optB88-vdW predicts that As2SO (space group P-1) (remark: doubtful: it includes the strain energy of another functional's geometry) has a mixing energy relative to AsS and AsO in the C2/m structure of 31.49 meV per atom.